Calculated properties

rutile germania (P4₂/mnm), Mg interstitial (Mgᵢ), defect charge of +2 by DFT-r2SCAN → on-site force constant of Mg (softest direction) 8.1 eV/Å², on-site force constant of Mg (intermediate direction) 18.9 eV/Å², on-site force constant of Mg (stiffest direction) 40.7 eV/Å²